DFT results

* HCl adsorbed on α-quartz SiO2(10-10) with 7.6 vicinal silanols per nm², molecular adsorbate, areal density 0.76 nm⁻²: RPA@PBEsol//r2SCAN+rVV10 (remark: not checked against measurements) ΔE_ads (negative means binding) -0.20 eV